DFT results

ordered Hg<sub>0.5</sub>Zn<sub>0.5</sub>S<sub>0.5</sub>Te<sub>0.5</sub> (P3m1) / MACE-MPA-0 (machine-learned potential) / Voigt–Reuss–Hill shear modulus: 17.00 GPa / isotropic Young's modulus in the Voigt–Reuss–Hill (VRH) scheme: 45.29 GPa / elastic stiffness coefficient c<sub>11</sub>: 66.61 GPa / elastic stiffness coefficient c<sub>12</sub>: 34.43 GPa / elastic stiffness coefficient c<sub>13</sub>: 28.42 GPa / elastic stiffness coefficient c<sub>33</sub>: 91.73 GPa